First-principles data

a-InGaZnO (In:Ga:Zn = 1:4:1), Ga atom (bonded to 5 O; 2.92 Å from the defect) at interstitial H (charge -1; as a hydroxyl; nearest metals Ga at 2.3 Å, Ga at 2.5 Å, Ga at 2.5 Å, Ga at 2.9 Å and In at 3.3 Å) by HSE06 on r²SCAN geometries (remark: such values missed their lab check; a learned potential made the glass; metals trap two of the electrons, and in HSE06 such forms are almost never as stable as charge +1; includes a lasting rearrangement of the glass) → gallium-71 quadrupolar coupling C_Q -20.6 MHz
SiO2(101) (α-cristobalite, 4.9 single silanols/nm²), reaction O-ZrCl(OH)2* + H2O → O-Zr(OH)3* + HCl (co-reactant's ligand exchange; following O-H* + ZrCl4 → O-ZrCl3* + HCl and then O-ZrCl3* + H2O → O-ZrCl2(OH)* + HCl and then O-ZrCl2(OH)* + H2O → O-ZrCl(OH)2* + HCl; the grafted Zr is bonded to one O and one OH of the surface), 1.63 nm² surface cell by r²SCAN+rVV10 (remark: the saddle may be that of another motion) → TS bond length of the new H-Cl bond 1.34 Å, TS bond length of the new Zr-O bond 1.99 Å, TS bond length of the scissile O-H bond 1.60 Å, TS bond length of the scissile Zr-Cl bond 3.68 Å
zinc-blende GaAs (space group F-43m), interstitial C, charge +1, C2v symmetry, atom: the defect's C, with 1 Ga and 2 As as neighbours by r2SCAN meta-GGA → Einstein frequency along the stiffest axis (all other atoms fixed) 723 1/cm, ν̃_E (intermediate-stiffness axis, all other atoms fixed) 716 1/cm, Einstein wavenumber along the softest principal axis (all other atoms fixed) 229 1/cm
the aqueous cleavage of the Si-C bond of SiF3-CH2Cl (a cluster model of a low-k film, as made or after a plasma) by OH⁻, 3 further explicit waters, etchant at 1 mol/L, associative path by DLPNO-CCSD(T)/CBS//B3LYP-D4 plus ωB97M-V/SMD solvation (remark: this method missed its lab check; the change with temperature is unreliable) → base-10 logarithm of the per-bond Eyring rate in s⁻¹ at 80 °C and an etchant concentration of 1 mol L⁻¹ -7.2
wurtzite Al0.67Sc0.33N co-doped with Zn (4.17% of cation sites) and Si (4.17% of cation sites), σ = 0, Al28Sc16Si2Zn2N48 SQS (one configuration), homogeneous P reversal, wurtzite → h-BN-like → inverted wurtzite by DFT-LDA (remark: not checked against measurements) → ΔE_sw (switching barrier) 52.6 meV per formula unit, energy offset of the reversed-polarization state from the starting state, without dopant migration 3.6 meV per formula unit, P_sp (half the switching charge along c) 111.4 μC/cm2
cubic aluminium (space group Fm-3m), Ti-F complex (substitutional Ti and off-center substitutional F on two Al sites), supercell of 108 sites, pair distance 2.12 Å, ideal sites 2.82 Å apart, 2 shared host neighbours, F with 2 neighbouring Al by PBEsol on rescaled r²SCAN geometries (remark: the same calculation in r2SCAN missed its lab check on indium's pairs in Cu and Ag; may include binding to the vacancy beside F; the interaction reaches far, so further shells and periodic images may matter) → binding energy of the complex (positive if association is favoured) -0.146 eV
InSb (F-43m) at a substitutional Te doping level of 9.0×10²⁰ cm⁻³ (Sb-site dopant fraction x = 6.25%), ordered neutral dopants, r2SCAN+rVV10 lattice parameters of the pristine host, spin-orbit coupling neglected by LAK on r²SCAN geometries (remark: the same calculation in HSE06 missed its lab check; the sampled k-points may miss some valleys) → optical band gap widening (undoped host, same electron concentration, jellium background) 1.058 eV, optical effective mass for the same electron doping modelled by a uniform neutralising background instead of dopants 0.209 mₑ, bare plasma frequency ω_p of the dopant-free host with equally many electrons in jellium 2.44 eV
the gas-phase protolysis SiH(N(CH3)2)3 + N2H4 → SiH(N(CH3)2)2(NHNH2) + HN(CH3)2 by r²SCAN-D4//ωB97X-D3(BJ) (remark: the same calculation in ωB97M-V missed its lab check on activation energies) → activation enthalpy at 298 K relative to the separated reactants on the singlet surface 88.9 kJ mol⁻¹
Ga-Zn-O in the amorphous phase (Ga:Zn at. ratio 1:1), hydroxyl's O at interstitial H (charge +1) by r²SCAN with half a core hole (remark: such values missed their lab check; a learned potential made the glass; some sites include a lasting rearrangement of the glass) → O K-edge XANES onset shift vs. the same atom without the defect (max of 32 sites) 2.59 eV, 1σ dispersion of the change in onset position of the oxygen K absorption edge over 32 sites 0.40 eV, per-atom defect-induced shift of the O K-edge onset, averaged over the 6 O sites coordinated by 2 Ga 1.86 eV, O K-edge XAS onset shift vs. the same atom without the defect (mean of the 12 sites with 1 Ga and 1 Zn nearest neighbors) 1.92 eV, O K-edge XAS onset shift vs. the same atom without the defect (mean of the 9 sites with 1 Ga and 2 Zn nearest neighbors) 1.78 eV, per-atom defect-induced shift of the O K-edge onset, averaged over the 5 O sites coordinated by 3 Zn 2.21 eV
gas-phase reaction of Al(CH3CH(CH3)O)(CH3)2 with CH3OH to form Al(CH3CH(CH3)O)(CH3O)(CH3) and CH4 by ωB97X-D3(BJ) → S(TS) − S(separated reactants) at 298 K and 1 bar on the singlet spin surface -181.2 J/(mol K), ZPE(TS) − ΣZPE(isolated reactants) for the singlet path -3.6 kJ mol⁻¹
reaction Pt(CH3)2(CO)2* → Pt(CH3)2(CO)* + CO* on Si-terminated PtSi(011) (axes b < a < c) precovered with 2.5 H per nm², 1.58 nm² surface supercell by harmonic transition-state theory on optB88-vdW//rev-vdW-DF2 (remark: the same calculation in rev-vdW-DF2 missed its lab check on clean surfaces' barriers; it may split as it lands; only an estimate, as no saddle converged; may be too fast, as any rise to the separated fragments isn't counted) → log10(k_1/s⁻¹), forward step, T = 200 °C 7.4, log10(k_1/s⁻¹), forward step, T = 300 °C 8.3, log10(k_1/s⁻¹), forward step, T = 400 °C 9.0
HfF4(100), reaction Hf* + 4 F* + 2 CH3CN(g) → Hf vacancy + HfF4(CH3CN)2(g) at a top Hf atom (originally bonded to 6 F), 1.52 nm² cell by HSE06-D3(BJ)//r²SCAN+rVV10 (remark: not checked against measurements) → energy change of the overall reaction per etched atom 1.97 eV
OH-saturated 4H-SiC(0001), each outermost Si carrying one OH, ordered monolayer of the aminosilane C12H29NSi (O-H* + R-SiMe2(NMe2) → O-SiMe2R* + HNMe2, R = octyl), molecular coverage 2.04 nm⁻², 1 per periodic cell by optB88-vdW on rev-vdW-DF2 geometries (remark: this kind of calculation missed its lab check; on the hexagonally stacked one of this polytype's two terraces; such changes were mostly too negative; the uncoated slab has two close forms, which differ in work function) → ΔWF upon coating (vacuum-level offset, band bending not included) 0.05 eV
a-InGaZnO (In:Ga:Zn = 3:1:1), O atom (bonded to 3 In and 1 Zn; 2.66 Å from the defect) at an O vacancy (charge +2; the missing O was bonded to 4 In; nearest metals In at 2.2 Å, In at 2.5 Å, In at 2.6 Å, In at 2.7 Å and In at 3.1 Å) by r2SCAN meta-GGA (remark: such values missed their lab check; a learned potential made the glass; the sign means little, as η is near 1) → ¹⁷O quadrupole coupling C_Q (eQV_zz/h) -3.39 MHz, electric field gradient asymmetry parameter 0.96
the reaction O3* → O2* + O* on Rh(211) precovered with 5.6 Cl per nm², 1.07 nm² cell by rev-vdW-DF2 (remark: this method missed its lab check on clean surfaces' barriers; no saddle, as the path falls straight to the products; a reactant or product has no intact minimum) → highest energy on the proposed pathway, relative to the vapour-phase reactant -2.54 eV
amorphous HfO2 on amorphous In2O3, In atom (bonded to 5 O at 2.11 to 2.34 Å; 2.8 Å from the defect's centre; 3.4 Å into the amorphous In2O3 from the interface) at an O vacancy with 2 N in place of 2 O beside it (charge +5; spin moment 1 μB; 0.7 Å into the amorphous In2O3 from the interface) in a stack by PBEsol ΔSCF on HSE06 geometries (remark: atoms' shifts narrowly missed their lab check; one small model of the interface; includes a wider rearrangement of the stack; an unsure alignment; atoms move off their sites; the defect has rebonded away from its first site) → In 3d initial-state shift with respect to the average binding energy in the interior of the amorphous In2O3 without the defect 0.85 eV, core-hole relaxation contribution to the In 3d chemical shift vs. the defect-free a-In2O3 interior average -0.26 eV
RuSi (space group Pm-3m), I trapped at a vacancy of Si, I next to 8 Ru and 6 Si by r2SCAN meta-GGA → minimum I-Ru distance 2.60 Å, minimum I-Si distance 3.02 Å, distance from I to the nearest ideal Si lattice site (vacant) 0.00 Å
Zn at the Σ3 (112)[1-10] symmetric tilt grain boundary (coherent twin) in bcc W, substituting for W, 2.71 solute atoms per nm² by r2SCAN meta-GGA → minimum Zn-W distance 2.70 Å, Bader charge of the Zn solute -0.07 e, extra boundary-normal displacement of the grains compared with the clean boundary (positive = expansion) -0.04 Å
bare monoclinic HfO2(-111), surface Hf atom (bonded to 7 O, and to S of the adsorbate; 1.5 Å below the adsorbate-free surface's top heavy atom) beside reacted MeSH (split into CH3S (on Hf) and H (on O)), coverage 0.76 per nm² by HSE06 ΔSCF on r²SCAN+rVV10 geometries (remark: its lab check passed, but had no case like this; its calibration, in a metal, may not carry over; other products may be lower; less sure for a transition metal in a compound) → BE(Hf 4f7/2) relative to E_vac of the surface prior to adsorption (single-line experimental calibration) 21.64 eV
hexagonal titanium carbosilicide (space group P6_3/mmc), gallium at the silicon position (Ga_Si) by RPBE on r²SCAN geometries (remark: not checked against measurements) → dissolution energy of Ga with elemental bulk Ga and Si as reference states 0.05 eV
a-InGaZnO (In:Ga:Zn = 5:1:3), Zn atom (bonded to 4 O; 3.52 Å from the defect) at an O vacancy (charge 0; the missing O was bonded to 3 In and 1 Zn; nearest metals Zn at 1.7 Å, In at 2.0 Å, In at 2.2 Å, In at 2.8 Å and Zn at 3.0 Å) by HSE06 on r²SCAN geometries (remark: such values missed their lab check; a learned potential made the glass; it may ionize in a larger cell) → C_Q (e²qQ/h) of ⁶⁷Zn 27.3 MHz
HfSiO4 (space group I41/amd), La on Hf's site next to a vacancy of O, charge -2, spin 1/2, about Cs symmetry, nucleus: O with 1 Si at 1.72 Å and 2 Hf at 2.07 to 2.19 Å, 4.34 Å from the atom with the most spin, mean of 2 alike by HSE06 hybrid DFT → ¹⁷O hyperfine coupling (A_xx + A_yy + A_zz)/3 -23.2 MHz, uniaxial hyperfine constant b of the oxygen-17 nucleus (A∥ = a + 2b) -2.41 MHz, ¹⁷O nuclear quadrupole coupling e²Qq/h 2.52 MHz, asymmetry parameter η 0.81, net spin within the atom's Voronoi cell 0.019 electrons, s-projected spin magnetization within the atom's PAW sphere 0.002 electrons
the reaction Mo(CH2CHCH2)Cp(CO)2* → Mo(CH2CHCH)Cp(CO)2* + H* on Mo(110) precovered with 9.1 CO per nm², 1.75 nm² cell by RPBE//rev-vdW-DF2 (remark: the reactant is unbound in this method, so this means little) → energy barrier for the surface reaction from the adsorbed initial state 0.53 eV
free-standing (011) slab of polar orthorhombic (Pca21) ZrO2 with 12 cation layers, P_s along c, 1 × (F⁻ adsorbed on the + face, F replacing O on the − face) per cell of area 38 Å² by PBEsol on r²SCAN+rVV10 geometries (remark: not checked against measurements; the bare film is only metastable) → per-pair energy of placing charges on the bare film's surfaces by reaction with HF and elimination of H2O (negative means energetically favourable) -4.457 eV
ligand-exchange pathway from SiF4 + SiH2Cl2 to SiHF3 + SiHCl2F in the gas phase by CCSD(T)//ωB97X-D3(BJ) (remark: not checked against measurements) → activation enthalpy at 298 K relative to the separated reactants on the singlet surface 184.4 kJ mol⁻¹
reaction in water in which peracetic acid oxidizes the Si–Si bond of SiF3–Si(OH)3 (a molecular model of silicon), stepwise oxidative pathway, 1 M etchant, 3 added explicit waters by ωB97M-V/C-PCM//B3LYP-D4 (remark: this method missed its lab check; the change with temperature is unreliable) → base-10 logarithm of the per-bond Eyring rate in s⁻¹ at 80 °C and an etchant concentration of 1 mol L⁻¹ 4.5
vacancy-compensated Be-doped Pca2₁ Hf0.5Zr0.5O2, Be on 3.12% of cation sites and vacancies on 1.56% of O sites, (111) layer under equibiaxial strain of 0%, one Zr16Hf15BeO63 special quasi-random cell, domain-wall-free polarization reversal through the tetragonal phase by DFT-LDA (remark: not checked against measurements; the tetragonal structure is distorted) → ΔE_sw (switching barrier) 38.7 meV per formula unit, energy offset of the reversed-polarization state from the starting state, without dopant migration 15.9 meV per formula unit, P_sp (half the switching charge along c) 49.1 μC/cm2
luzonite Ga3AlAs4 (space group P-43m), Cr on Ga's site, an ordered alloy by r²SCAN with HSE06 band edges (remark: a charge may not be stable; this method missed its lab check) → lowest charge state that is stable -2 e
rutile titanium(IV) oxide, iridium at the titanium position (Ir_Ti), charge +3, spin 1, about D2h symmetry, nucleus: Ti with 6 O at 1.84 to 2.10 Å, 3.08 Å from the atom with the most spin, mean of 2 alike by DD-PBE0 on HSE06 geometries (remark: not checked against measurements; the ground state is unsure) → ⁴⁷Ti quadrupolar coupling constant 11.8 MHz
gaseous AlCl2(iPr-amd)⁻, doublet, anion of: dichloro(N,N'-diisopropylacetamidinato)aluminium by ωB97X-D3(BJ) (remark: the ion is at best metastable) → ZPVE 6.696 eV
hafnium zirconate (space group Pc), fluorine–tungsten complex (F_O–W_Hf), polar orthorhombic phase, Hf and Zr in alternate (001) planes, charge 0, spin 3/2, on the O site with 2 Hf and 1 Zr at a mean 2.11 Å, about C1 symmetry, nucleus: Zr with 7 O at 2.04 to 2.25 Å, 3.35 Å from the atom with the most spin by HSE06 hybrid DFT (remark: hardly checked against measurements for such a metal; the isotropic part lacks core polarization) → anisotropic component (A∥ − A_iso)/2 of the ⁹¹Zr hyperfine tensor 0.30 MHz
the gas-phase abstraction Mo((CH3)3CN)2(N(CH3)2)2 + CH3 → Mo(CH3C(CH2)(CH3)N)((CH3)3CN)(N(CH3)2)2 + CH4 by PBE0-D3(BJ)//ωB97X-D3(BJ) (remark: the same calculation in ωB97M-V missed its lab check on transition metals' reaction enthalpies; a species has a lower, rearranged form) → enthalpy of reaction at 298 K -11.7 kJ mol⁻¹